Task: estimate the r2SCAN result for GeMn₂PrSi (I4mm).
Answer: formation energy -0.62 eV/atom

Q: What does r²SCAN+rVV10 give for AgBi7Sb24Se48 (Cm)?
A: The formation energy is -0.29 eV/atom.

Q: What does HSE06 give for B₂O₄V (C2/c)?
A: The formation energy is -2.54 eV/atom.

Q: What does r²SCAN+rVV10 give for Ba₃PSb (P2₁/c)?
A: The formation energy is -1.25 eV/atom.

Q: What does r²SCAN+rVV10 give for Ag₂GeTe₄Zn (I4̄)?
A: The formation energy is -0.18 eV/atom.

Task: estimate the r2SCAN result for AgAlMg₁₄ (P4/mmm).
Answer: formation energy 0.00 eV/atom

Task: estimate the r2SCAN result for Ce3B2N4 (Immm).
Answer: formation energy -1.55 eV/atom

Task: estimate the r2SCAN result for Bi₃O₃₆Ta₁₃ (P1).
Answer: formation energy -2.79 eV/atom

Task: estimate the r²SCAN+rVV10 result for FeNbTe₂ (P2₁/c) (spin polarization neglected).
Answer: formation energy -0.20 eV/atom

Q: What does r2SCAN give for Sm2W3Si4 (P21/c)?
A: The formation energy is -0.48 eV/atom.

Q: What does r²SCAN+rVV10 give for O₂S₃Sb₃ (I4/mmm)?
A: The formation energy is -0.68 eV/atom.

Task: estimate the r2SCAN result for Zr8O2N (P-3m1).
Answer: formation energy -1.39 eV/atom

Task: estimate the r2SCAN result for Al₃EuPd₂ (P6/mmm).
Answer: formation energy -0.80 eV/atom

Task: estimate the r2SCAN result for C49 hafnium digermanide.
Answer: formation energy -0.48 eV/atom

Q: What does HSEsol give for Be₁₆PbSe₃₂Zn₁₅ (I4̄)?
A: The formation energy is -0.86 eV/atom.

Q: What does r²SCAN+U give for Fe₄Ge₈HoO₂₈Y₃ (P1)?
A: The formation energy is -2.36 eV/atom.

Q: What does HSE06 give for Ca₃Cu₁₂NiO₄₈Sn₁₆ (Fmm2)?
A: The formation energy is -1.46 eV/atom.

Q: What does r²SCAN+rVV10 give for GaSnY₂ (P2₁/m)?
A: The formation energy is -0.85 eV/atom.

Q: What does r²SCAN+rVV10 give for Gd₃OSn (Pm3̄m)?
A: The formation energy is -1.64 eV/atom.

Task: estimate the r²SCAN+rVV10 result for Co₂Fe₇ (P3̄m1).
Answer: formation energy -0.11 eV/atom

Q: What does PBEsol give for Ag₃Ga₅La₂ (P4̄m2)?
A: The formation energy is -0.50 eV/atom.

Task: estimate the r²SCAN0 result for Ag₈Bi₇F₃₂Ti (I4/mmm).
Answer: formation energy -2.25 eV/atom

Task: estimate the HSE06 result for Bi₂₄O₄₁V₂ (P222).
Answer: formation energy -1.27 eV/atom

Q: What does r2SCAN give for double perovskite Ba₂O₆SbY (Fm3̄m)?
A: The formation energy is -2.95 eV/atom.